Task: estimate the r²SCAN on HSE06 geometries result for Sc at the In position (Sc_{In}) in bixbyite indium oxide in Ia-3, cubic (charge +1, spin 1/2, on the In site with 6 O at a mean 2.19 Å, about C1 symmetry, nucleus: In with 5 O at 2.08 to 2.19 Å, 2.52 Å from the atom with the most spin).
Answer: quadrupolar coupling constant CQ of ¹¹⁵In -115 MHz and spin density integrated over the atom's Voronoi cell -0.006 electrons

Task: estimate the r²SCAN+rVV10 result for the reaction O-H* + Ru(chd)(CO)3 → O-Ru(CO)3(chd·H)* (Ru(chd)(CO)3 = tricarbonyl(1,3-cyclohexadiene)ruthenium) on amorphous Ta2O5 with 4.7×10¹⁴ OH/cm² (slab cell with a surface area of 1.27 nm²) (remark: this method missed its lab check on barriers; one patch of a glass that a learned potential made; the slab has a lower form).
Answer: ETS − EIS, with the adsorbed state as initial state (IS) 1.35 eV and transition-state energy relative to the separated reactants 0.25 eV

Task: estimate the PBE0-D3(BJ)//ωB97X-D3(BJ) result for the dissociation of SiHCl2I into SiCl2I and H in the gas phase (remark: not checked against measurements).
Answer: bond cleavage energy at 0 K 3.55 eV

Task: estimate the DFT-r2SCAN result for an O atom (bonded to 1 In, 1 Ga and 1 Zn; 2.11 Å from the defect) at an O vacancy (charge +2; the missing O was bonded to 2 In and 2 Zn; nearest metals Zn at 2.2 Å, In at 2.4 Å, In at 2.4 Å, Ga at 3.0 Å and Zn at 3.5 Å) in a-InGaZnO4 (remark: not checked against measurements; a learned potential made the glass; includes a lasting rearrangement of the glass; without the cell's charged background, about 0.2 eV higher per unit of positive charge; with the core hole its sign may differ).
Answer: initial-state O 1s binding energy relative to the average for oxygen in the defect-free film 0.36 eV and O 1s binding energy shift without final-state effects, relative to the same atom in the absence of the defect 0.58 eV

Task: estimate the r²SCAN+rVV10 result for orthorhombic Pca2_1 HfO2 with La and Gd on 3.12% and 3.12% of the cation sites and compensating V_O on 1.56% of the O sites (0 GPa, Hf30LaGdO63 quasirandom supercell, single configuration).
Answer: Q_Bader(La), mean 2.12 e, Q_Bader(Hf), mean 2.73 e, Q_Bader(Gd), mean 2.21 e and Q_Bader(O), mean -1.37 e

Task: estimate the RPBE result for the jump of one host Al atom into a neighboring Al vacancy in Al6Re in Cmcm (2.74 Å jump with fractional vector -0.36, 0, 0, from the 8g Al site to an equivalent one) (remark: not checked against measurements).
Answer: energy barrier Eb 0.54 eV

Q: What does r²SCAN+rVV10 give for wurtzite AlN with Mg on 8.33% of the cation sites and Ti on 8.33% of the cation sites ((0001) film at 0% biaxial strain, one quasi-random Al40Mg4Ti4N48 cell) (remark: this method missed its lab check)?
A: The optical dielectric constant normal to the c-axis is 4.58 and the high-frequency dielectric constant parallel to the c axis is 4.90.

Task: estimate the transition-state theory on ωB97M-V//r²SCAN+rVV10 result for the reaction C2H5O* + H2 → EtOH + H* at a full inhibitor layer of ethanol (bound by EtOH + OH* → C2H5O* + H2O; 3.4 per nm²) on amorphous SiO2 with 4.1×10¹⁴ OH/cm² (surface cell area 1.45 nm², p = 10 Pa) (remark: r2SCAN+rVV10 missed its lab check on layers' densities and losses; one patch of a glass that a learned potential made; the saddle covers only part of the step; the slab has a lower form).
Answer: base-10 logarithm of the per-site net rate in s⁻¹ at 150 °C, assuming no competing reactions -24.6, base-10 logarithm of the per-site net rate in s⁻¹ at 250 °C, assuming no competing reactions -19.4, base-10 logarithm of the per-site net rate in s⁻¹ at 350 °C, assuming no competing reactions -15.8 and base-10 logarithm of the per-site net rate in s⁻¹ at 450 °C, assuming no competing reactions -13.3

Q: What does ωB97M-V//PBE0-D3(BJ) give for the gas-phase reaction TaF4(OEt) → TaHF4 + MeCHO (remark: not checked against measurements; the saddle lies below the separated products)?
A: The one-step enthalpic barrier at 298 K is 181.8 kJ/mol, the ΔG‡ (298 K, 1 bar), one step is 185 kJ/mol, the ΔG‡ (500 K, 1 bar), one step is 186 kJ/mol and the ΔG‡ (700 K, 1 bar), one step is 186 kJ/mol.

Task: estimate the DFT (LDA) result for calcium-doped tetragonal Hf0.5Zr0.5O2 (space group P42/nmc) with Ca on 3.12% of its cation sites and compensating vacancies on 1.56% of its O sites (epitaxially strained to the (111) plane of the polar phase at 0% biaxial strain, in its own lowest-energy orientation, single Zr16Hf15CaO63 SQS) (remark: not checked against measurements).
Answer: average ion-clamped dielectric constant ε∞ 5.34

Q: What does r²SCAN on r²SCAN+rVV10 geometries give for a Cl atom (bonded to Al, and to Al of the surface) of intact adsorbed AlCl3 on amorphous Al2O3 with 7.2 F per nm² (coverage 0.90 per nm²) (remark: one small patch, and a learned potential made the glass; the surface is metastable, as it has a lower form; a bond of the surface opens)?
A: The Q_Bader of Cl (ground state) is -0.81 e, the Bader charge of Cl with the core hole (hole charge included) is -0.01 e and the ΔN_Bader of the adsorbate (core-hole state minus ground state, overestimates charge transfer) is 0.11.

Q: What does HISS give for a Si dangling bond (backed by three O) with added F near the interface of SiO2 on Si(110) (4.3 Å into the a-SiO2 from interface 2) (remark: one site in one model; the site was built around H, so may be tight; a lower structure may be missing; not checked against measurements)?
A: The binding energy Eb referenced to an isolated F atom, positive for a bound state, with the defect charge unchanged at 0 is 7.07 eV, the binding energy Eb with respect to a free F atom (EF at the Si VBM, Eb > 0 if bound) is 5.99 eV, the fluorine binding energy referenced to the free atom for a Fermi level in the middle of the silicon band gap (positive when bound) is 6.69 eV and the fluorine binding energy referenced to the free atom for a Fermi level at the silicon conduction band edge (positive when bound) is 7.07 eV.